{"formula": "Ca3Ir2Ge4", "sg": "C2/m", "case": "(010) surface, 4.3 Å film", "xc": "r2SCAN meta-GGA", "vacuum work function [eV]": 3.77}
{"formula": "Sc3NiCu2", "sg": "Cmmm, #65", "case": "(010) slab, 13.4-Å-thick slab", "xc": "r2SCAN meta-GGA", "vacuum work function [eV]": 3.47}
{"formula": "MgNb2S4", "sg": "Pnnm, #58", "case": "(001) slab, 6.7-Å-thick slab", "xc": "DFT (PBEsol)", "vacuum work function [eV]": 4.12}
{"formula": "palladium(II) selenide (PdSe)", "sg": "P42/mmc, #131", "case": "(101) slab, 12.7-Å-thick slab", "xc": "r2SCAN meta-GGA", "vacuum work function [eV]": 5.37}
{"formula": "Co3Ga2Al2", "sg": "R-3m", "case": "(0001) surface, 12.8 Å film", "xc": "DFT-LDA", "vacuum work function [eV]": 5.03}
{"formula": "Sc2ZnAl2", "sg": "P4/mbm, #127", "case": "(100) slab, 13.1-Å-thick slab", "xc": "SG4", "vacuum work function [eV]": 3.47}
{"formula": "Zr3TaTe8", "sg": "R-3m, #166", "case": "two-dimensional structure, 1-layer-thick film", "xc": "optPBE-vdW", "remark": "doubtful", "vacuum work function [eV]": 4.83}
{"formula": "VHfNbC3", "sg": "P3m1, #156", "case": "(11-20) slab, 9.4-Å-thick slab", "xc": "r2SCAN+rVV10+SOC", "vacuum work function [eV]": 3.71}
{"formula": "Ga2Al3As3Sb2", "sg": "Imm2, #44", "case": "(100) slab, 6.2-Å-thick slab", "xc": "DFT (PBEsol)", "remark": "doubtful", "vacuum work function [eV]": 4.83}
{"formula": "Ti2Nb", "sg": "I4/mmm, #139", "case": "(001) slab, 8.7-Å-thick slab", "xc": "r2SCAN+SOC", "vacuum work function [eV]": 3.34}
{"formula": "CoNi4Cu5", "sg": "C2/m", "case": "(100) surface, 18.6 Å film", "xc": "r2SCAN meta-GGA", "vacuum work function [eV]": 4.43}
{"formula": "MgSc2Ir", "case": "slab model of the (110) surface, thickness: approx. 9 Å, indexing: ordered cell, substitution: Rh for outermost Ir", "xc": "HISS", "vacuum work function [eV]": 3.71}
{"formula": "ZrNi2In5", "sg": "I4/mmm", "case": "(100) surface, 4.3 Å film", "xc": "DFT (PBEsol)", "vacuum work function [eV]": 4.18}
{"formula": "CaLaNi4Ge2", "sg": "P-6m2", "case": "(11-20) surface, 4.1 Å film", "xc": "HSE06 hybrid DFT", "vacuum work function [eV]": 3.46}
{"formula": "Zr2RuGe2", "sg": "P4/mbm", "case": "(100) surface, 12.9 Å film", "xc": "DFT (PBEsol)", "vacuum work function [eV]": 4.01}
{"formula": "MgPd6Ga8", "case": "(10-11) film, about 12 Å thick (on the ordered crystal's own axes), with In for the outermost Ga", "xc": "HSE06 hybrid DFT", "vacuum work function [eV]": 4.26}
{"formula": "RuPd5GeSi2", "sg": "Amm2, #38", "case": "(110) slab, 3.5-Å-thick slab", "xc": "HSE06 hybrid DFT", "vacuum work function [eV]": 4.54}
{"formula": "Sc2TiB6", "sg": "P6/mmm, #191", "case": "(10-10) slab, 18.5-Å-thick slab", "xc": "TM", "vacuum work function [eV]": 3.60}
{"formula": "TiTaZnC", "sg": "R3m, #160", "case": "(11-20) slab, 7.7-Å-thick slab", "xc": "GAM", "vacuum work function [eV]": 3.26}
{"formula": "PtZn3", "sg": "Pmmn, #59", "case": "(100) slab, 6.5-Å-thick slab", "xc": "OFR2", "remark": "doubtful", "vacuum work function [eV]": 4.62}
{"formula": "AgAl5", "sg": "P-3m1", "case": "(10-10) surface, 12.4 Å film", "xc": "mBEEF", "vacuum work function [eV]": 4.42}
{"formula": "Ni7Cu3", "sg": "C2/m", "case": "(110) surface, 10.1 Å film", "xc": "r2SCAN meta-GGA", "vacuum work function [eV]": 4.67}
{"formula": "Pt3In", "sg": "P63/mmc, #194", "case": "(0001) slab, 4.6-Å-thick slab", "xc": "DFT (PBEsol)", "vacuum work function [eV]": 5.08}
{"formula": "Mn2FePdNi2", "sg": "P4mm", "case": "(110) surface, 7.7 Å film", "xc": "r2SCAN meta-GGA", "vacuum work function [eV]": 4.48}
{"formula": "Rh2Pt", "sg": "P-3m1, #164", "case": "(0001) slab, 13.2-Å-thick slab", "xc": "r2SCAN+SOC", "vacuum work function [eV]": 5.20}
{"formula": "Hf2MoRu", "sg": "P4/mmm", "case": "(110) surface, 11.4 Å film", "xc": "r2SCAN meta-GGA", "vacuum work function [eV]": 4.28}
{"formula": "Ca6Mg2N", "sg": "Fm-3m, #225", "case": "(111) slab, 5.9-Å-thick slab", "xc": "WC", "vacuum work function [eV]": 3.24}
{"formula": "Y2IrSi2", "case": "(100) film, about 13 Å thick (on the ordered crystal's own axes), with Lu for the outermost Y", "xc": "DFT (PBEsol)", "vacuum work function [eV]": 3.65}
{"formula": "TiGe", "case": "slab model of the (001) surface, roughly 9 angstroms thick", "xc": "HSE06 hybrid DFT", "vacuum work function [eV]": 3.91}
{"formula": "NbCoAl", "sg": "Pnma, #62", "case": "(010) slab, 5.8-Å-thick slab", "xc": "MS0", "vacuum work function [eV]": 4.58}
{"formula": "ZrAu2", "case": "(100) film, about 7 Å thick, with Cu for the outermost Au", "xc": "HSE12s", "remark": "doubtful", "vacuum work function [eV]": 3.62}
{"formula": "Ni3CuSn3", "sg": "Cm, #8", "case": "(010) slab, 4.0-Å-thick slab", "xc": "r2SCAN meta-GGA", "vacuum work function [eV]": 4.65}